Calculated properties

formula  case  theory  remark  isotropic hyperfine parameter a for In-115 [MHz]  ¹¹⁵In HFCC (smallest-magnitude principal component) [MHz]  A_mid(¹¹⁵In) (hyperfine principal value of intermediate magnitude) [MHz]  largest-magnitude eigenvalue of the In-115 hyperfine matrix [MHz]
amorphous InGaZnO4 with a low mass density of 5.53 g cm⁻³  In atom (neighbours O at 2.05, 2.08, 2.11, 2.20 and 2.25 Å; nearest metal Zn at 3.01 Å; 4.55 Å from the defect) at an O vacancy (charge +1; the missing O was bonded to 3 In and 1 Ga; nearest metals In at 1.8 Å, Ga at 2.0 Å, In at 2.5 Å, In at 2.6 Å and Zn at 3.2 Å)  LAK on r²SCAN geometries  not checked against measurements; a learned potential made the glass; the isotropic part lacks core polarization; this form is never the stable one in HSE06  40.8  39.5  40.2  42.6